CuPtLaCa (Amm2, no. 38) | r²SCAN | ΔE_f -0.7 eV atom⁻¹